Calculated properties

scalar-relativistic LDA gives a two-atom system of uncharged C and La in free space (lowest state found, classical two-body scattering using the repulsive portion of V(R), COM collision energy) (remark: not checked against measurements) a cross section for momentum transfer at an energy of 100 eV of 2.85 Å², a cross section for momentum transfer at an energy of 300 eV of 1.67 Å², a cross section for momentum transfer at an energy of 1000 eV of 0.794 Å² and a cross section for momentum transfer at an energy of 3000 eV of 0.351 Å².